| Crystal | System | Functional | Remark | ω_harm [cm-1] |
|---|---|---|---|---|
| (101)-oriented alpha-cristobalite SiO2 with 4.9 Q3 Si-OH surface sites per nm² | band of the bend of CH bonded to two C and Ir (mixed with the twist of CH2 bonded to two C; the 3rd highest in wavenumber of 8 such; one mode per cell) at the reacting site after the step O-H* + Ir(EtCp)(cod) → O-Ir(cod)* + EtCpH (cod = 1,5-cyclooctadiene), 1.6 nm² cell | PBEsol | such values missed their lab check in r2SCAN+rVV10; another conformer than in r2SCAN+rVV10; the product may have lower forms | 1138 |